First-principles data

| formula | case | method | remark | molecular adsorption energy (negative if bound) [eV] |
|---|---|---|---|---|
| clean TiN(100) | Co(CO)3(NO) adsorbed, cell footprint 1.16 nm² | RPBE//r2SCAN+rVV10 | not checked against measurements; its electronic state is in doubt; the adsorbed molecule has a nearly broken bond | -0.22 |
| amorphous HfO2 with 6.7 OH per 100 Å² of surface | tetrakis(ethylmethylamido)hafnium adsorbed on a full inhibitor layer of acetic acid (bound by AcOH + OH* → C2H3O2* + H2O; 6.7 per nm²), cell footprint 1.19 nm² | rev-vdW-DF2//r2SCAN+rVV10 | not checked against measurements; one patch of a glass that a learned potential made | -0.86 |
| clean (110) surface of tungsten | MoF6 adsorbed on a full inhibitor layer of butanal (bound by butanal → C4H7O* + ½ H2; 4.0 per nm²), less one molecule per cell,, cell footprint 1.48 nm² | r2SCAN+rVV10 | not checked against measurements | -3.48 |